Calculated properties

## TiSn3O8 in Immm
HSE results
calculated electronic band gap: 3.75 eV

## NbSiO4 in I41/amd, interstitial F
r²SCAN results
V(host + one F atom) − V(host): -2.7 Å³
change in total magnetization of the cell upon insertion of one F atom: 0.01 Bohr magnetons

## (001)-oriented monoclinic RbNbO3 surface in C2/m, no. 12, slab: large
the study of adsorption in HSE06+D4 (starting from r2SCAN's structures) results
remark: at this coverage
HSE06+D4 adsorption energy of hydrogen: 0.74 eV

## (NH4)8Sn(TeBr6)3Br6 in Pm-3m
HSE06+D3 results
formation enthalpy: -0.58 eV per atom

## YAl7N8 in Cm
r²SCAN results
bulk elastic modulus: 188 GPa

## tetragonal AgCd2AlTe4 in I-42m, no. 121
HSE results
calculated electronic band gap: 1.77 eV

## orthorhombic Ti4TcMn in Pmmn, no. 59
r²SCAN results
bulk elastic modulus: 118 GPa

## rhombohedral MnPt2Al4 in R-3m, no. 166
r²SCAN results
largest local moment: 3.66 Bohr magnetons
net magnetization: 0.00 T
absolute DOS spin polarization at E_F: 0.00 %
min(E_non-FM) − E_FM: -21 meV per magnetic atom

## tetragonal ordered Ge0.5Si0.5O2 in I-4, no. 82, neutral O vacancy
r2SCAN with the RPA's correction results
oxygen vacancy energy E_vac with the random-phase approximation (RPA) correction: 4.20 eV

## ZrNbN2 in P4/mmm
r²SCAN results
net magnetic moment μ: 0.00 μB/atom

## pyrochlore Pr2Sn2O7
r²SCAN results
remark: no self-trapped carrier was found
self-trapping energy E_ST for electrons: 0.00 eV

## orthorhombic Sc6Mg5Hg in Cmmm, no. 65
r2SCAN+rVV10 results
formation enthalpy: -0.12 eV per atom